Calculated properties

- Ga vacancy near the Al<sub>2</sub>O<sub>3</sub>/As-terminated In<sub>0.5</sub>Ga<sub>0.5</sub>As(001) interface, 5.4 Å into the In0.5Ga0.5As from interface 1, the upper As-terminated (001) face of In0.5Ga0.5As against Al2O3, at a site bonded to 4 As: r²SCAN (remark: one site in one model; one charge is only metastable; the defect moves or rebonds away from this site; not converged with the cell's size; the same calculation in HSE06 missed its lab check) +1/0 trap level above the In<sub>0.5</sub>Ga<sub>0.5</sub>As valence band edge 0.57 eV
- In vacancy near the heterointerface of In<sub>0.5</sub>Ga<sub>0.5</sub>As grown pseudomorphically on InP(001), 8.1 Å into the In0.5Ga0.5As from interface 1, at a site bonded to 4 As: r²SCAN (remark: one site in one model; one charge is only metastable; the same calculation in HSE06 missed its lab check) -2/-3 trap level above the In<sub>0.5</sub>Ga<sub>0.5</sub>As valence band edge 0.41 eV